{"formula": "Zr5V2C2N5", "sg": "P1", "case": "neutral N vacancy (site 3 of 5), 28-atom cell", "xc": "DFT (r2SCAN)", "remark": "doubtful: the cells may differ in a second way, such as a distortion that only some of them made, so their differences needn't come from the stated change", "electronic density of states near the Fermi level (within about 0.4 eV) [states/eV per atom]": 0.359}
{"formula": "Pd6CuAl2", "sg": "Fmmm, no. 69", "case": "(001) slab, 6.1 Å thick", "xc": "hybrid DFT (HSE06)", "remark": "doubtful: it includes the strain energy of another functional's geometry", "surface formation energy [J/m2]": 1.58}
{"formula": "BaCaMgAu2", "sg": "I-4m2, no. 119", "case": "point defect Zn_Mg, sublattice concentration 1/5", "xc": "PET-OMAD-S (machine-learned potential)", "substitution energy E_sub [eV]": 0.18}
{"formula": "Ti5Ir6Zn", "sg": "Immm", "case": "(001) surface, 18.5 Å film", "xc": "DFT (r2SCAN)", "electronic density of states near the Fermi level (within about 0.2 eV) [states/eV per atom]": 0.727}
{"formula": "Pd7Au5", "sg": "C2/m, no. 12", "xc": "DFT-PBEsol", "lowest ω_opt(Γ) (< 0 if imaginary) [cm^-1]": 47.08}
{"formula": "Mo4Se5Te3", "sg": "Pm, no. 6", "case": "neutral point defect Se_Mo (site 3 of 4), pure-element reservoirs, 24-atom supercell", "xc": "vdW-DF2", "remark": "doubtful: it includes the strain energy of another functional's geometry", "E_form [eV]": 4.31}
{"formula": "La4Sc", "sg": "I4/mmm, no. 139", "case": "(101) slab, 7.2 Å thick", "xc": "hybrid DFT (HSE06)", "electronic density of states near the Fermi level (within about 0.2 eV) [states/eV per atom]": 1.309}
{"formula": "Mg2In4AlZnSn4", "sg": "I222", "xc": "hybrid DFT (HSE06)", "theoretical energy band gap [eV]": 0.00}
{"formula": "Pd5Ni", "sg": "P4/mmm, no. 123", "case": "(110) slab, 3.8 Å thick", "xc": "BEEF-vdW", "remark": "doubtful", "electronic density of states near the Fermi level (within about 0.2 eV) [states/eV per atom]": 1.757, "spin polarisation in the vicinity of the Fermi level [%]": -41.14}
{"formula": "rock-salt AmP", "case": "(001) slab, 11.2 Å thick", "xc": "DFT (LDA)", "magnetization M [Bohr magnetons per atom]": 3.00}
{"formula": "Hf3TaS2Se6", "sg": "P2/m, no. 10", "case": "neutral point defect v_Hf (next to 4 S and 2 Se), pure-element reservoirs, 36-atom supercell", "xc": "SevenNet-0 (machine-learned potential)", "remark": "doubtful: it includes the strain energy of another functional's geometry", "E_form [eV]": 5.35}
{"formula": "SrLa2AlO", "sg": "P4/mmm, no. 123", "xc": "WC", "electronic density of states near the Fermi level (within about 0.4 eV) [states/eV per atom]": 0.561}
{"formula": "chalcopyrite CdSiAs2", "sg": "I-42d", "xc": "r2SCAN+D4", "remark": "doubtful: it includes the strain energy of another functional's geometry", "enthalpy of formation [eV/atom]": -0.19, "observed": "formation enthalpy -74.5 kJ/mol"}
{"formula": "BaGa3Si", "sg": "I4mm", "case": "neutral Si vacancy, 45-atom cell, from the pure elements", "xc": "hybrid DFT (HSE06)", "remark": "doubtful: it includes the strain energy of another functional's geometry", "E_form [eV]": 1.21}
{"formula": "SrSnS2", "sg": "P2_1/m, no. 11", "case": "(100) slab, 12.6 Å thick", "xc": "SCAN+rVV10", "ionization energy [eV]": 4.79}
{"formula": "BaSrSn2O4", "sg": "Pmm2", "xc": "DFT (LDA)", "volume [Å³ per atom]": 21.0}
{"formula": "Sr2CuP2O8", "sg": "C2/m, no. 12", "xc": "HISS", "remark": "not the ground state", "largest single-site spin moment (m_max) [μB]": 0.799}
{"formula": "Ca2Pd3Sb", "sg": "P63/mmc", "case": "In substituting for Sb, 1 in 6", "xc": "SOGGA", "electronic density of states near the Fermi level (within about 0.4 eV) [states/eV per atom]": 0.482}
{"formula": "orthorhombic Ba2SiO4", "sg": "Pnma", "xc": "DFT (r2SCAN)", "enthalpy of formation [eV/atom]": -3.30, "observed": "formation enthalpy -2287.8 kJ/mol (298 K)"}
{"formula": "VIr3In2", "sg": "P4/mmm, no. 123", "case": "(101) slab, 5.6 Å thick", "xc": "vdW-DF-cx", "remark": "doubtful: it includes the strain energy of another functional's geometry", "surface formation energy [J/m2]": 2.30}
{"formula": "CaMg2Ti2O7", "sg": "Imm2", "case": "neutral Ti vacancy, 24-atom cell, from the pure elements", "xc": "DFT-PBEsol", "E_form [eV]": 14.75}
{"formula": "K4H3F", "sg": "I4/mmm, no. 139", "case": "(100) slab, 8.2 Å thick", "xc": "SevenNet-0+D3(BJ) (machine-learned potential)", "surface formation energy [J/m2]": 0.24}
{"formula": "Mg4RhAu2Ag", "sg": "R-3m, no. 166", "xc": "r2SCAN+SOC", "electronic density of states near the Fermi level (within about 0.4 eV) [states/eV per atom]": 0.319}
{"formula": "RuIr", "sg": "Cm, no. 8", "case": "point defect Au_Ru (site 5 of 5), sublattice concentration 1/15", "xc": "MS0", "electronic density of states near the Fermi level (within about 0.4 eV) [states/eV per atom]": 0.927}